Computed values

crystal & symmetry & method & per-atom electron population of the occupied Ge(4p) states & Ge 4p-band center vs. EF (occupied states) [eV] \\
\hline
Ba2Rh4Ge5 & Cmcm, No. 63 & r2SCAN meta-GGA & 2.9 & -3.21 \\